Compound & Space group & Case & Functional & Remark & Result \\
\hline
first intermediate of Ta–O bond scission in TaO(OH)$_2$-OTaO(OH)$_2$ (Ta$_2$O$_5$ cluster model) by aqueous HF$_2$⁻ & - & 1 further explicit water, etchant at 1 mol/L, a path on which the metal first binds the new group; at this point: with the bond whole and a new group other than water on the metal & B3LYP-D4/C-PCM & - & Ta-O distance (bond to the leaving group) 1.900 Å; Ta-F distance (new bond) 1.975 Å; angle between the new bond and the bond to the leaving group 177 degrees \\
amorphous In-Ga oxide (In:Ga = 1:2) & - & O atom (bonded to 1 In and 2 Ga; 2.46 Å from the defect) at an O vacancy holding one H (charge +1; as H on metal; the missing O was bonded to 3 Ga; nearest metals Ga at 1.6 Å, Ga at 2.8 Å, Ga at 2.9 Å, In at 3.1 Å and Ga at 3.5 Å) & HSE06 on r2SCAN geometries & such values missed their lab check; a learned potential made the glass & quadrupole coupling C_Q of ¹⁷O -6.23 MHz \\
non-crystalline In-Zn oxide of metal composition In:Zn = 1:5 & - & O atom (bonded to 3 In and 1 Zn; 3.56 Å from the defect) at an O vacancy with one H 3.5 Å away (charge -1; as H on metal; the missing O was bonded to 1 In and 3 Zn; the metals nearest to the vacant site are In at 1.6 Å, Zn at 1.9 Å, Zn at 2.6 Å, Zn at 2.6 Å and Zn at 3.0 Å) & HSE06 on r2SCAN geometries & such values missed their lab check; a learned potential made the glass; metals trap two of the electrons, and in HSE06 such forms are almost never as stable as charge +1; includes a lasting rearrangement of the glass & quadrupole coupling C_Q of ¹⁷O -1.61 MHz \\
amorphous mixed oxide of indium, gallium and zinc in the atomic proportions 2:3:1 & - & O atom (bonded to 2 Ga and 1 Zn; 3.38 Å from the defect) at interstitial H (charge +1; as a hydroxyl; nearest metals Ga at 2.3 Å, In at 2.6 Å, In at 2.7 Å, In at 2.9 Å and In at 2.9 Å) & HSE06 on r2SCAN geometries & such values missed their lab check; a learned potential made the glass & quadrupole coupling C_Q of ¹⁷O 5.64 MHz \\
AlN & - & $\mathrm{Ca_{Al}}$-$\mathrm{Zr_{Al}}$, charge 0, atom: N with 2 Al at 1.85 Å, 1 Zr at 2.00 Å and 1 Ca at 2.23 Å, 2.0 Å from the defect & PBEsol ΔSCF on r2SCAN geometries & such values missed their lab check & core-level N 1s binding-energy shift (relative to the perfect crystal) -0.47 eV \\
NH$_3$* → NH$_2$* + H* on Rh(211) precovered with 9.4 NH/nm² & - & lateral cell area: 1.07 nm² & rev-vdW-DF2 & this method missed its lab check on clean surfaces' barriers & activation barrier from the adsorbed reactant 1.20 eV; reverse activation barrier from the separately adsorbed products 1.15 eV; energy of the transition state relative to the gas-phase reactant 0.68 eV \\
hydroxylated α-cristobalite SiO$_2$(101) (single silanols, 4.9 OH/nm²) & - & gain peak (mostly the O-H stretch of OH bonded to Si) in the infrared difference spectrum (after less before, reacting groups only, field normal to the surface, 20 cm-1 line width) of the step In-O-H* + HfCl4 → In-O-HfCl3* + HCl (earlier: InMe3 binds at O-H and loses Me as CH4, then H2O replaces the grafted group's Me with OH, releasing CH4 (twice)), A$_{cell}$ = 1.6 nm² & r2SCAN+rVV10 & such values missed their lab check in r2SCAN+rVV10; the product may have lower forms & harmonic wavenumber 3831 cm-1 \\
rutile cell of 16 TiO$_2$ formula units in which 2 Y and 1 W occupy Ti sites & - & lowest-energy configuration found, relaxed to zero stress, space group P1, parent rutile axes with a ≤ b & r2SCAN+rVV10 & not checked against measurements; the rutile cell can't hold a distortion that may lower it; undoped rutile TiO2 comes out much too soft; includes local shifts around the defects & mean polar displacement of Ti along a 0.018 Å; mean polar displacement of Ti along b 0.008 Å; mean polar displacement of Ti along c 0.076 Å \\
amorphous InGaZnO$_4$ with 6.9 OH/nm² & - & loss peak (mostly the umbrella of CH3 bonded to C) in the infrared difference spectrum (after less before, reacting groups only, field normal to the surface, 20 cm-1 line width) of the step O-SiH2(NHtBu)* + H2O → O-SiH2(OH)* + tBuNH2 (earlier: SiH2(NHtBu)2 binds at O-H and loses NHtBu as tBuNH2), A$_{cell}$ = 1.2 nm² & r2SCAN+rVV10 & not checked against measurements; one small patch, and a learned potential made the glass; the product may have lower forms & infrared intensity lost (per cell, as that of one line of the same height) 10 km/mol \\
Ta$_4$N$_3$ & I4/mmm, No. 139 & Al hopping between interstitial positions, vacancy-ordered rock-salt structure & r2SCAN & - & Bader charge of Al (at the transition state) 0.89 e; magnetic moment of Al (at the transition state) 0 μB; relaxation volume (at the transition state) 21.0 Å³; shortest Al-Ta distance (at the transition state) 2.36 Å; shortest Al-N distance (at the transition state) 2.83 Å \\
Co(iPr-dad)2 adsorbed on Co/Si-terminated CoSi(100) precovered with 3.8 I per nm² & - & 1.56 nm² cell, iPr-dad: 1,4-diisopropyl-1,4-diazabutadiene & RPBE//rev-vdW-DF2 & the same calculation in rev-vdW-DF2 missed its lab check on clean surfaces; the search may have missed a lower arrangement of the layer & adsorption energy (negative if bound) 0.68 eV \\
interstitial H near the interface of Al2O3 on cation-terminated In0.5Ga0.5As(001) & - & 0.1 Å into the amorphous Al2O3 from interface 1, the upper cation-terminated (001) face of In0.5Ga0.5As against Al2O3, bonded to 1 O at charge +1, bonded to 1 O at charge -1, Fermi level at the VBM of In0.5Ga0.5As, against H2 molecules & r2SCAN & one site in one model; its depth differs with its charge; not checked against measurements & formation energy (charge +1) -0.41 eV \\
uncoated MgO(100) substrate & - & ordered monolayer of the amine C12H27N (R-NH2 → RNH2*, R = dodecyl), surface density 4.55 molecules per nm², 2 in each cell & BEEF-vdW on rev-vdW-DF2 geometries & not checked against measurements & reaction energy per molecule (from the uncoated surface and the gas, negative if favourable) -1.16 eV \\
monoclinic HfO2 & P21/c & Nb on Hf's site next to Si on Hf's site, charge -1, C1 symmetry & PBEsol at r2SCAN's lattice & - & mean distance from Si to 2 O neighbours (for the defect's Si) 1.725 Å \\
aqueous-phase reaction of two molecules of HF with the low-k SiCOH model cluster Si(CH$_3$)$_2$(OH)–OSiH$_3$ that breaks the Si–O bond & - & explicit solvation by 3 extra waters, 1 molar etchant in preassociated form, associative channel & LC-ωPBE-D3(BJ)/SMD//B3LYP-D4 & this method missed its lab check; the change with temperature is unreliable & log10 of the Eyring rate per bond in s⁻¹ (80 °C, 1 mol/L of preassociated etchant) -0.4 \\
Mo at the coincidence boundary between Cu (111) and Ru (0001) & - & most stable site, solute coverage 1 per 0.72 nm², surface-cell ratio 13:12, rotation angle 16.1°, Ru strain -2.7% and -2.7% & r2SCAN & an idealized interface, with no sites tried inside the Ru & shortest Mo-Ru distance from the solute 2.43 Å; shortest Mo-Cu distance from the solute 2.51 Å; Bader charge of the Mo solute 0.67 e; Hirshfeld magnetic moment of the Mo solute 0.00 μB; Voronoi volume of the Mo solute 12.7 Å³ \\